Task: estimate the HISS result for a defect pair of H at an interstitial site and N at an interstitial site (H_i–N_i) in monoclinic hafnium(IV) oxide [P21/c] (total magnetic moment 1 μB for q = -1 and 0 μB for q = -2, metastable configuration at q = -2) (remark: one charge is never the lowest (negative U); the same atoms are lower as another defect; such barriers missed their lab check, and real ones can be far lower).
Answer: classical electron capture barrier at charge -1 from the configuration coordinate diagram 0.24 eV and Marcus activation energy for electron capture by the defect in charge state -1 0.28 eV